DFT results

Task: estimate the HSE06@PBE result for the (110) face of GaAlN2 (P4/mmm, tetragonal) (thickness t = 8.3 Å).
Answer: IP 5.10 eV

Task: estimate the DFT (LDA) result for the (001) face of Si-III (H-capped slab of thickness 10.0 Å).
Answer: IP 4.22 eV

Q: What does DFT-r2SCAN give for the (010) face of InGaAlBSb4 (Cm, monoclinic) (thickness t = 10.7 Å)?
A: The IP is 4.87 eV.

Q: What does DFT-PBEsol give for the (11-20) face of MgCdS2 (P3m1, trigonal) (thickness t = 6.2 Å)?
A: The IP is 6.10 eV.

Task: estimate the DFT-PBEsol result for the (010) face of GaAl2P2As (Imm2, orthorhombic) (thickness t = 3.9 Å).
Answer: IP 5.63 eV

Task: estimate the DFT-PBE result for the (001) face of C2/c FeSiO3 clinopyroxene (thickness t = 5.0 Å).
Answer: IP 5.18 eV

Task: estimate the HSE06@PBE result for the (110) face of orthorhombic tridymite (SiO2) (C2221, orthorhombic) (thickness t = 13.1 Å).
Answer: IP 8.26 eV
As measured, SiO2 (amorphous) has an ionisation energy of 9.4 eV.

Q: What does PBE+D3 give for the (100) surface of GaAl2P3 (I-4m2) (3.9 Å film)?
A: The IP is 5.72 eV.

Q: What does DFT-PBEsol give for the (001) face of beta-SnF2 (P212121, orthorhombic) (thickness t = 16.3 Å)?
A: The IP is 5.64 eV.

Q: What does rSCAN give for the (001) face of Li4NH (I41/a, tetragonal) (thickness t = 12.3 Å)?
A: The IP is 2.54 eV.

Q: What does LAK give for the (110) surface of zinc-blende AlAs (F-43m) (22.3 Å film)?
A: The IP is 5.67 eV.
Experiment gives AlAs (F-43m) an ionisation energy of 6 eV.

Task: estimate the rVV10 result for a sheet of TiPBr (P3m1) (3 layers) (remark: doubtful).
Answer: IP 4.83 eV